{"formula": "a-InGaZnO4 model prepared by cooling at 3 K/ps", "case": "O atom (bonded to 1 In, 1 Ga and 2 Zn; 3.78 Å from the defect) at interstitial H (charge -1; as a hydroxyl; nearest metals Zn at 2.3 Å, Zn at 2.6 Å, Zn at 2.6 Å, In at 2.7 Å and Zn at 2.9 Å)", "xc": "r2SCAN meta-GGA", "remark": "such values missed their lab check; a learned potential made the glass; metals trap two of the electrons, and in HSE06 such forms are almost never as stable as charge +1; includes a lasting rearrangement of the glass", "C_Q (e²qQ/h) of ¹⁷O [MHz]": -3.12, "electric field gradient asymmetry parameter": 0.64}